- V_O–Cl complex near the a-SiO2/a-InGaZnO4 interface, depth in a-InGaZnO4 = 0.8 Å, relative to interface 1: HISS (remark: one site in one model; a lower structure may be missing; not checked against measurements) DFT reaction energy of passivation against Cl2 molecules, EF at mid-gap in amorphous InGaZnO4 (negative values exothermic) -0.53 eV, energy change on passivation from HCl, evolving 1/2 H2, with the Fermi level at midgap of amorphous InGaZnO4 (exothermic < 0) 0.49 eV
- an O vacancy with added Cl near the interface of amorphous Al2O3 on amorphous InGaZnO4, 0.7 Å into the amorphous InGaZnO4 from interface 2: HISS (remark: one site in one model; a lower structure may be missing; not checked against measurements) DFT reaction energy of passivation against Cl2 molecules, EF at mid-gap in amorphous InGaZnO4 (negative values exothermic) -0.70 eV, energy change on passivation from HCl, evolving 1/2 H2, with the Fermi level at midgap of amorphous InGaZnO4 (exothermic < 0) 0.32 eV